Simulation summary

| Formula | Space group | Theory | Remark | Magnetic moment [μB per atom] |
|---|---|---|---|---|
| Al5Sb3Te2 | P3m1 | r2SCAN+rVV10 | - | 0.00 |
| Nb2MoAu2 | I4/mmm | r2SCAN | - | 0.00 |
| Ge2Sb2Te3Se2 | P-3m1 | vdW-DF-cx | - | 0.00 |
| CaGa2Ge2O8 | P-1 | r2SCAN | - | 0.00 |
| MgAu2O4 | C2/c | r2SCAN | - | 0.00 |
| Ru4Al2SiB2 | P4/mmm | r2SCAN | - | 0.00 |
| Li2CrO3 | Immm | r2SCAN+U | - | 0.33 |
| BaFe2S4 | Imm2 | r2SCAN+rVV10 | - | 0.00 |
| TlPbO3 | R3c | r2SCAN | - | 0.00 |
| Ba2MgF6 | Cmce | r2SCAN | - | 0.00 |
| La5DyAl2 | Amm2 | r2SCAN | 4f moments left out; the magnetic order is undecided | 0.06 |
| Li2SiF6 | P321 | r2SCAN | - | 0.00 |
| Lu3InGe4O14 | R-3m | r2SCAN | - | 0.00 |
| 4H-CdBr2 | - | r2SCAN+rVV10 | - | 0.00 |
| KLi3(NO3)4 | R32 | r2SCAN | - | 0.00 |
| NaGeP | P63mc | r2SCAN+rVV10 | - | 0.00 |